{"compound": "orthorhombic Li1 O4 Ti1 V1", "space_group": "Imma", "method": "r2SCAN+U+rVV10", "calculated min. direct gap [eV]": 1.13}